Simulation summary

We ran DFT-PBEsol on intermetallic Fe3Co2Ni7 (001) (C2) (t_film = 18.1 Å) and found that its work function Φ is 5.20 eV.
We ran DFT-HSE06 on Ta4NiPt (I422) and found that its average volume per atom is 16.5 Å3/atom.
We ran DFT-PBEsol on intermetallic Ba6Pt2Au (P-31m) and found that its elastic stiffness c33 is 17.04 GPa, its elastic stiffness c44 is 4.00 GPa, its Hill-averaged Poisson ratio is 0.299, its longitudinal sound velocity vl (polycrystalline) is 1.990 km/s, its polycrystalline transverse sound velocity is 1.064 km/s and its Debye temperature derived from elastic moduli is 100.1 K.
We ran DFT-r2SCAN on Cd1 Se2 Te3 Zn4 (Cm) and found that its lattice parameter along the a axis is 7.365 Å, its lattice parameter b is 4.253 Å and its lattice constant c is 17.66 Å.
We ran DFT-r2SCAN on the point defect V_Zr⁰ in hafnium zirconium nitride Hf2Zr2N3 (P-1) (28-atom supercell) and found that its density of electronic states g(E) within roughly 0.4 eV on either side of the Fermi level is 0.332 states/eV per atom.
When a neutral vanadium interstitial in tantalum niobium vanadium carbide Ta3NbV2C3 (Cm) (27-atom supercell) is calculated with rev-vdW-DF2, the density of electronic states g(E) within roughly 0.4 eV on either side of the Fermi level is 0.454 states/eV per atom.
When the point defect Na_Sr in strontium osmium hydride Sr2OsH6 (Fm-3m) (1 out of 8) is calculated with DFT-r2SCAN, the lattice parameter along the a axis is 7.608 Å, the average of the 12 shortest interatomic distances from the doping site is 2.726 Å and the change in average atomic volume is -0.338 %.
When Pb5 S3 Se2 (C2/m) is calculated with DFT-HSE06, the lattice parameter along the a axis is 14.18 Å, the lattice parameter b is 4.275 Å, the lattice constant c is 10.49 Å, the ρ is 7.740 g cm⁻³, the ⟨dNN⟩ is 2.992 Å and the cell angle beta (conventional cell) is 119.5 °.